HSE06 on r2SCAN+rVV10 geometries gives Co-doped m-ZrO<sub>2</sub> (P21/c), 6.25 cat% Co, with 3.12% compensating O vacancies (fully relaxed, single Zr<sub>30</sub>Co<sub>2</sub>O<sub>62</sub> SQS) (remark: not checked against measurements) a computed band gap (counting any defect levels) of 4.34 eV.

DD-r2SCAN gives a W-on-Hf substitution (W<sub>Hf</sub>) in monoclinic HfZrO<sub>4</sub> (HZO) (space group #7) (spin-polarized, total moment 2 μB at charge state 0 and 3 μB at charge state -1) (remark: such values missed their lab check) an E(q = 0, R<sub>eq</sub> of q = -1) − E(q = 0, R<sub>eq</sub> of q = 0) of 1.43 eV, a Huang–Rhys S of the final charge state 0 after a vertical transition at the geometry of charge state -1 of 45, a 1D effective phonon energy ħΩ, charge 0, 0/-1 CCD of 28 meV and a 1D effective phonon energy ħΩ, charge -1, 0/-1 CCD of 22 meV.

r2SCAN + transition-state theory with r2SCAN vibrations gives Au–Al vacancy pair in monoclinic AlAu (space group #11) (lattice parameter β = 92 deg) (remark: this method missed its lab check on diffusion in compounds; a lower path may exist) a log10 of the defect's own diffusion coefficient in cm²/s at 300 °C across (001) of -8.5.

r2SCAN with semicore states predicts that an O atom (bonded to 1 Ga and 2 Zn at 1.80 to 1.94 Å) in a-In–Ga–Zn–O with cation ratio In:Ga:Zn = 2:1:2 (defect-free quenched configuration #4) (remark: such values missed their lab check; a learned potential made the glass; the sign means little, as η is near 1) has a ¹⁷O quadrupole coupling C_Q (eQV_zz/h) of 4.88 MHz.

LAK on r2SCAN geometries gives an In atom (neighbours O at 2.09, 2.09, 2.14, 2.25 and 2.41 Å; nearest metal Ga at 3.13 Å; 4.89 Å from the defect) at an O vacancy (charge +1; the missing O was bonded to 3 Ga; nearest metals Ga at 1.8 Å, Ga at 2.0 Å, Ga at 2.2 Å, Zn at 2.9 Å and Ga at 2.9 Å) in a-In–Ga–Zn–O with cation ratio In:Ga:Zn = 1:4:1 (remark: a learned potential made the glass; it may ionize in a larger cell; this form is never the stable one in HSE06) a local s spin magnetization inside the PAW sphere of 0.003 electrons, a p-orbital spin population in the atom's PAW sphere of 0.000 electrons and a local d spin magnetization in the PAW sphere of 0.000 electrons.

PBEsol (partly with r2SCAN force constants) + T-matrix and Boltzmann transport gives N on O's site in rutile GeO2 (space group P42/mnm) (charge -1, no free-carrier scattering, 1e20 defects/cm³, averaged over directions) (remark: the same calculation in r2SCAN missed its lab check on dopants that give free carriers; the defect's scattering is probably a little low) a reduction in lattice thermal conductivity at 300 K of 4.2 % and an additional thermal resistivity at 300 K of 0.98 m K/kW.

ωB97X-D3(BJ) predicts that gaseous Mo(CO)5(PH3) (name: pentacarbonyl(phosphine)molybdenum) has a length of the shortest bond between central Mo and ligand C of 2.019 Å, a longest centre–ligand distance r<sub>max</sub>(Mo–C) of 2.049 Å, a Mo–P interatomic distance of 2.452 Å, a smallest angle between two Mo–C bonds at the same Mo atom of 90 deg, a largest ∠C–Mo–C of 179 deg and a narrowest C–Mo–P angle of 89 deg.

DFT (r2SCAN) predicts that an In atom (bonded to 6 O; 2.80 Å from the defect) at interstitial H (charge -1; as H on metal; nearest metals Ga at 1.7 Å, Ga at 1.8 Å, Ga at 2.5 Å, In at 2.8 Å and Ga at 3.2 Å) in a-InGaZnO<sub>4</sub> cooled at a rate of 270 × 10¹² K/s (remark: not checked against measurements; a learned potential made the glass; usually not the lowest form at this charge; includes a lasting rearrangement of the glass; without the cell's charged background, about 0.2 eV higher per unit of positive charge; with the core hole its sign may differ) has an initial-state In 1s core-level binding energy shift relative to the In average in the defect-free film of 0.24 eV and a ΔE<sub>B</sub>(In 1s, initial state) with respect to the same site in the defect-free cell of 0.31 eV.